Simulation summary

compound, symmetry, case, theory, remark, result
an extra Ru atom in amorphous Sc2O3, -, mean over cells' lowest sites, DD-PBE0 on r2SCAN geometries, not checked against measurements; a learned potential made the glass, ε(+4/+3) − Ev 2.09 eV; ε(+3/+2) − Ev 2.88 eV; ε(+2/+1) − Ev 3.37 eV; ε(+1/0) − Ev 3.91 eV; acceptor ionization energy (0/−1) 4.61 eV
bare (110) face of In₀.₅Ga₀.₅As, -, "Cl atom (bonded to In of the surface) of reacted HCl (split into Cl (on In) and H (on As)), adsorbate coverage of 0.69 per nm²", HSE06 ΔSCF on r2SCAN+rVV10 geometries, "its lab check passed, but had no case like this; the alloy is an ordered stand-in; other products may be lower", "Cl 2p3/2 core-level binding energy (CLBE, from the surface's pre-adsorption vacuum level, aligned to one measured peak) 202.30 eV"
(O₂)_i in amorphous In–Ga–Zn–O (In:Ga:Zn = 1:4:1), -, -, DD-PBE0, a learned potential made the glass; not checked against measurements; it may sooner change its charge at most sites; a lower hop is often missed; one hop doesn't show how mobile it is, spread (1σ) over sites adjacent to voids in the lowest barrier for an elementary O₂ diffusion step at charge 0 0.84 eV
α-quartz SiO2, P3221, "Hf on Si's site next to interstitial O, charge +2, spin 1, about C1 symmetry, nucleus: O with 1 O at 1.22 Å and 1 Si at 1.90 Å, 1.22 Å from the atom with the most spin", HSE, -, l = 1 component of the spin population in the atom's PAW sphere 0.572 electrons
Si, -, "complex formed by a substitutional As impurity and a substitutional Pt impurity, spin state with total moment 0 μB for defect charge +1 and 1 μB for defect charge 0", r²SCAN, such values missed their lab check, emission FWHM at 0 K for electron capture in charge state +1 0.06 eV; emission FWHM at 0 K for hole capture in charge state 0 0.11 eV
AsGa, -, "substitutional Cr impurity at the Ga site, charge state 0, 3 unpaired spins", PBEsol (partly with r2SCAN force constants) + T-matrix, "not checked against measurements; leaves out scattering by the defect's spin or reorientation; rough, as its electronic state depends on the k-points", "first (lowest) phonon-scattering resonance frequency, from phase shifts, whether sharp or broad 0.98 THz"
AlN, P6₃mc, "periodically ordered alloy containing 1 O_N per 8 N lattice sites, wz-Al₈N₇O, charge-neutral, SG Cm, shear loading on (101̄0) along [1̄21̄0], remaining stresses relaxed", r²SCAN, "the cell distorts with no load, and only one orientation of that was followed", relative change in shear-plane spacing at 21% shear strain 3.6 %; relative change in shear-plane spacing at 22.6% shear strain 3.9 %; relative change in shear-plane spacing at 24.5% shear strain 4.2 %
"alpha-AlF₃ (011̄2), 5-fold coordinated site", -, "ligand transfer F* + AlCl(CH3)2 → Cl* + AlF(CH3)2, which hands Cl to a top Al atom (originally bonded to 5 F), in-plane supercell area: 1.92 nm2", RPBE//r2SCAN+rVV10, not checked against measurements; the ligand ends on another atom, ΔEr from isolated reactants to desorbed products 0.21 eV
monoclinic As2Se3, P21/c, "Rh on As's site, on the 4e site with 3 Se neighbours at a mean 2.42 Å", r2SCAN+rVV10 with HSE06 band edges, a further charge may be stable, highest stable charge state 1 e
cubic Y2O3, Ia-3, "Hf on Y's site next to N on O's site, charge +1, spin 1/2, on the Y site with 6 O at a mean 2.28 Å, about C1 symmetry, nucleus: O with 1 Hf at 2.17 Å and 3 Y at 2.30 to 2.33 Å, 2.77 Å from the atom with the most spin", PBEsol on HSE06 geometries, -, isotropic hyperfine interaction with the oxygen-17 nucleus -7.45 MHz; ¹⁷O anisotropic HFCC A_aniso (A∥ = A_iso + 2A_aniso) -8.32 MHz; ¹⁷O quadrupole coupling constant 1.32 MHz; net spin within the atom's Voronoi cell 0.053 electrons
Mo, Im3̄m, "periodically ordered alloy containing 1 Li_Mo per 16 Mo lattice sites, Mo₁₅Li cell in Pm-3m, no net charge", r²SCAN, good to about 1 Å³, misfit volume per Li solute atom with respect to the pure host -3.0 Å³
an O vacancy near the interface of Al2O3 on Si(001), -, "2.3 Å into the amorphous Al2O3 from interface 2, the lower (001) face of Si against Al2O3, at a site bonded to 3 Al", HSE, one site in one model; one charge is only metastable; the glass itself may hold the carrier; includes a wider rearrangement of the stack; this method missed its lab check; includes rebonding, configuration-coordinate difference ΔQ between the +1 and 0 charge states 14.7 amu^½ Å
a-Ga₂O₃:O_i, -, "at the position where it settles into a peroxide moiety at charge 0, one O bridging Ga atoms at 1.95 and 1.97 Å, the other bridging Ga atoms at 1.91 and 2.03 Å", DD-PBE0, "a learned potential made the glass; not checked against measurements, and a related check on crystals missed; a single hole may be bound too weakly; one site in one model; includes a lasting rearrangement of the glass", defect correlation energy U_eff -0.76 eV
Rh_2/m-ZrO₂(1̄11) (clean surface), -, "minimum-energy configuration found, non-reacted with the surface", GGA-PBEsol, the same calculation in r2SCAN+rVV10 missed its lab check, "E_f/atom, referenced to the bulk metal 2.55 eV; average binding energy per atom of the supported cluster, free-atom reference (positive = bound) 4.12 eV"
m-phase HfO₂ (P21/c) with a tin content of 6.25% of all cations, -, "coherent with the (111) plane of the polar phase at -2% biaxial strain, in its own most stable orientation, one SQS supercell (Hf₃₀Sn₂O₆₄)", HSE06 on r2SCAN+rVV10 geometries, not checked against measurements; the monoclinic phase is strongly distorted, "highest occupied state relative to that of the polar Pca2_1 film (anion alignment) -0.12 eV; CBM relative to the polar Pca21 film's CBM, anion-aligned 0.01 eV"
CW, P6̄m2, "Br interstitial migration, stable configuration: substitutional Br on the C sublattice plus the ejected C atom", r2SCAN+rVV10 on rescaled r2SCAN geometries, "not checked against measurements; the small cell strains the interstitial, raising its energy; the small cell strains the saddle, raising its energy; a lower path may have been missed", energy barrier to diffusion parallel to the (001) plane uncorrected for zero-point vibrations 6.43 eV; migration energy Em within the (001) plane including r2SCAN ZPE 6.42 eV
gaseous GeH3(OtBu), -, name: (tert-butoxy)germane, binary-encounter-Bethe (BEB) theory on G0W0 levels//ωB97X-D3(BJ), not checked against measurements, electron energy at which the ionization cross section peaks 73 eV
"isolated (112̄0)-oriented La₂O₃ film with 8 cation layers, taken from the hexagonal P-3m1 structure", -, "indexed with a = 3.9 Å, b = 3.9 Å, c = 6.1 Å, coverage of 2 H₂O per 41 Å² on each surface", r2SCAN on r2SCAN+rVV10 geometries, not checked against measurements, ΔE vs. bulk hexagonal (P-3m1) plus isolated H₂O at 0 K -36.4 meV per cation
α-Al₂O₃, R3̄c, "complex formed by a substitutional Mg impurity at the Al site and a substitutional N impurity at the O site, lowest-energy configuration for each charge state", DD-r2SCAN, the supercell may bias an open shell's anisotropy; not checked against measurements, "slope of defect formation energy vs. (001) biaxial tensile strain, charge state +1, Fermi level at VBM -194 meV/%; strain derivative of the defect formation energy for uniaxial stress along [100] (tensile strain positive), charge state +1, EF at the VBM, minimum over defect orientations -101 meV/%; max ∂E_form/∂ε for [100] uniaxial stress, tension positive, maximum taken over orientations, charge state q = +1, εF = VBM -49 meV/%"
clean Co(0001) surface, -, "surface Co atom (bonded to 9 Co, and to Cl and Si of the adsorbate; 0.1 Å above the adsorbate-free surface's top heavy atom; one of 2 alike) beside the adsorbed product of the step SiCl4 → SiCl3* + Cl*, adsorbate coverage of 1.19 per nm²", r2SCAN ΔSCF on r2SCAN+rVV10 geometries, "its lab check passed, but had no case like this; the product may have lower forms; about the mean of a spin-split line", Co 2p3/2 core-level shift with respect to the substrate line -0.14 eV; Co 2p3/2 initial-state shift vs. the substrate line -0.18 eV; final-state contribution to the Co 2p3/2 core-level shift relative to the substrate peak 0.04 eV
aqueous cleavage of the Si-Sb bond of SiF3-SbH2 (a cluster model of antimony-doped silicon) by HF, -, "plus 3 explicit H2O, etchant conc. 1 M, proceeding associatively", ωB97M-V/C-PCM//B3LYP-D4, this method missed its lab check, "Gibbs free energy of association of the separated reactants into the reactant complex at 25 °C 40.2 kJ/mol; ΔG_TS1 referenced to the separate reactants (Si–F bond making and H transfer, T = 25 °C) 40.5 kJ/mol; free-energy difference at 25 °C (first intermediate, an adduct, minus separated reactants) 20.2 kJ/mol; ΔG_TS2 relative to the free reactants (Si-O bond forming, T = 25 °C) 64.4 kJ/mol; G(INT2, adduct) − G(separated reactants) at 25 °C 54.3 kJ/mol; Gibbs free energy of the third transition state (Si–Sb cleavage with 2 H transfers) relative to the separated reactants at 25 °C 67.9 kJ/mol"
β-Si₃N₄(0001) terminated with 6.0 NH₂ and 6.0 NH groups per nm², -, "reaction N-SiH2(NHtBu)* + H → N-SiH(NHtBu)* + H2 (hydrogen abstraction by a radical; following N-H* + SiH2(NHtBu)2 → N-SiH2(NHtBu)* + tBuNH2; the grafted Si is bonded to one NH of the surface), computational cell spanning 1.50 nm^2", r2SCAN+rVV10, not checked against measurements; no other adsorption site was searched, initial-state adsorption energy ΔE_ads (negative if energetically favourable) -0.16 eV
dimerized Si₀.₅Ge₀.₅(100)-(2×1) with all dimer atoms singly capped by chlorine, -, "etch step (*Si)GeCl3 + *Si-Cl → *Si-*Si + GeCl4(g), where the two that stay were already bonded before the step (GeCl4 leaving, with a neighbour's Cl; once the site has reacted with 2 HCl), initial coordination shell of the reacting Ge: 3 Cl at 2.15, 2.15 and 2.15 Å plus 1 Si at 2.43 Å, scissile bond 2.43 Å, supercell area 1.22 nm²", r2SCAN+rVV10, "includes the strain of a crowded layer; its k-points omit Γ, so the gap may be too wide; one random arrangement of the alloy", "theoretical E_gap (thin slab, incl. surface states, before reaction) 1.59 eV; theoretical Eg of the thin slab at the TS, surface states included 0.33 eV"
single W adatom on Cu(100) with Ru in a quarter of its top layer, -, -, GGA-PBEsol, "a lower site may have been missed; the adatom is metastable, as it's lower once it enters or rearranges the surface; the added element's arrangement is assumed", energy change on exchange with a surface atom -1.707 eV